ωB97M-V/SMD//B3LYP-D4 gives the third transition state in the aqueous cleavage of the Si-N bond of Si(SiH3)(NH2)2-NHSiH3 (a cluster model of silicon-rich nitride) by HF with H3O⁺ (3 further explicit waters, etchant at 1 mol/L, its parts already together, associative path; at this point: Si-F forms and 2 H transfers) a bond order (Wiberg) of the Si–N linkage to the departing fragment of 0.74, a charge of the central Si in Knizia's intrinsic atomic orbital scheme of 1.38 e, a q_IAO(leaving N) of -1.19 e and a bond order (Wiberg) of the nascent Si–F bond of 0.17.

r²SCAN + Kubo-Greenwood on PBEsol geometries predicts that antisite disorder in PtAl (P213) (long-range order parameter 0.00, where 1 is ordered and 0 random, atoms at rest, averaged over directions) (remark: not checked against measurements; the lattice partly rebuilt itself on relaxing; a cell changed shape, which a film might not allow; not fully relaxed) has a residual electrical resistivity of 136 μΩ cm.

r²SCAN+rVV10 predicts that the removal of one surface atom as ZrO2(g) on initially bare ZrN(100) after substitution of 9.5 N/nm² by O (surface unit cell of 0.84 nm²) (remark: not checked against measurements; an upper bound) has a removal energy at the easiest site found, with any ligands taken from the surface of 9.39 eV.

HSE06 ΔSCF on r²SCAN geometries predicts that a pair made of antisite phosphorus on the indium sublattice and selenium substituting for phosphorus in zinc-blende indium monophosphide (charge +1, atom: P with 3 P at 2.25 Å, part of the defect) (remark: such values missed their lab check, which had only other elements; one k-point can split like atoms by about 0.3 eV) has a P 2p core-level shift relative to the perfect crystal of 1.84 eV.

PBEsol (partly with r²SCAN force constants) + T-matrix and Boltzmann transport predicts that interstitial C in zinc-blende BP (F-43m) (neutral, 1e20 defects/cm³) (remark: the same calculation in r2SCAN missed its lab check; from a small supercell, whose images affect the defect strongly; the force constants are rough) has a κ_lat at 300 K with defect-induced IFC changes alone (defect mass set to zero) of 120 W m-1 K-1.

r²SCAN+rVV10//rev-vdW-DF2 predicts that C2H5 on Cp-precovered Ru(0001) (1.9 Cp/nm²) (1.59 nm² surface supercell) (remark: the same calculation in rev-vdW-DF2 missed its lab check on clean surfaces; the clean surface's cell may differ in width) has a change in adsorption energy relative to the clean surface (positive = weaker binding) of 0.25 eV.

HSE06 on r²SCAN+rVV10 geometries predicts that rock salt Al0.67Sc0.33N with P on 2.08% of the anion sites (stress-free, one quasi-random Al32Sc16PN47 cell) (remark: this method missed its lab check) has a calculated energy gap (counting any defect levels) of 2.36 eV.

LAK on r²SCAN geometries gives a Ga atom (bonded to 4 O; 3.44 Å from the defect) at interstitial H (charge -1; as H on metal; nearest metals Zn at 1.7 Å, Zn at 1.8 Å, In at 3.0 Å, Ga at 3.0 Å and In at 3.2 Å) in amorphous In-Ga-Zn oxide (In:Ga:Zn = 2:1:2) (remark: such values missed their lab check; a learned potential made the glass; usually not the lowest form at this charge) a ⁷¹Ga quadrupolar coupling constant C_Q of 9.7 MHz.